Calculated properties

one adsorbed Cu atom at a B-type step (triangular microfacet) of Cu(111) with an alternating Cu–Sn step edge by PBEsol (remark: the same calculation in r2SCAN+rVV10 missed its lab check on metal adatoms; the adatom is metastable, as it's lower once it enters or rearranges the surface; the added element's arrangement is assumed) → energy change on adsorbing a free atom at the step's foot (negative if bound) -3.675 eV